- MnP-type nickel monosilicide in Pnma: DFT-PBEsol mean formation energy of a set of vacancies 1.50 eV
- Al7MnTa4 in R-3m: DFT-r2SCAN mean formation energy of a set of vacancies 1.54 eV
- Sc2CoSi2 in C2/m: DFT-r2SCAN mean formation energy of a set of vacancies 2.11 eV
- Ti5Ge3 in I4/mcm: DFT-PBEsol mean formation energy of a set of vacancies 2.10 eV
- CaGe in Cmcm: DFT-r2SCAN mean formation energy of a set of vacancies 1.20 eV
- Ru4Al2Si in Pnma: DFT-r2SCAN mean formation energy of a set of vacancies 1.48 eV
- BaCu2Si in P63/mmc: DFT-r2SCAN mean formation energy of a set of vacancies 0.87 eV
- Al8Fe3 in C2/c: DFT-r2SCAN mean formation energy of a set of vacancies 1.30 eV
- HfGe in Fm-3m: DFT-r2SCAN mean formation energy of a set of vacancies 2.88 eV
- L12 scandium trialuminide: DFT-r2SCAN mean formation energy of a set of vacancies 1.28 eV
- Zn2LaBaSi2 in P-3m1: DFT-r2SCAN mean formation energy of a set of vacancies 1.83 eV